V_O + S near the interface of a-HfO2 on a-InGaZn4O7, in the amorphous HfO2, 0.2 Å away from interface 1 by r2SCAN (remark: one site in one model; the defect moves or rebonds away from this site; a lower structure may be missing; the passivant doesn't stay bonded at the defect; includes a wider rearrangement of the stack; an unsure charge correction; its depth differs with its charge; not checked against measurements) -> S binding energy with EF at the valence band edge of a-InGaZn4O7 (free-atom reference, positive = bound) 6.66 eV, binding energy of S relative to a free S atom (positive if bound), Fermi level at midgap of amorphous InGaZn4O7 4.02 eV